Simulation summary

DD-PBE0 on HSE06 geometries gives $\mathrm{O_{i}}$ in alpha-aluminium oxide (defect charge -1, electron spin 1/2, point symmetry ~C2) (remark: this charge is never the stable one) a combined contribution of all aluminum atoms to the net spin magnetisation of -0.02 electrons and a combined contribution of all oxygen atoms to the net spin magnetisation of 1.02 electrons.